Computed values

Ti7WRu6 [R-3], (3-2-12) surface by r2SCAN meta-GGA => work function 4.5 eV
In2Se [P63/mmc] by r2SCAN+rVV10 => density 6.23 g/cm³, energy above competing phases 74 meV/atom, cohesive energy 3.03 eV/atom, states at Fermi level 0.29 per eV per atom; vs experiment: In2Se (phase not stated): density 6.17 g/cm³
CsRbAu intermetallic [R3m] by r2SCAN+rVV10 => formation energy -0.1 eV/atom
magnesium aluminum oxide (MgAl28O42) [P3] by r2SCAN meta-GGA => formation energy -3.2 eV/atom